First-principles data

At the PBEsol (partly with r2SCAN force constants) + T-matrix level, interstitial Zn in 4H-SiC (P63mc) (4H polytype, neutral) (remark: not checked against measurements; from a small supercell, whose images affect the defect strongly) shows a lowest phonon scattering resonance frequency (sharp or broad) from phase-shift analysis of 2.7 THz.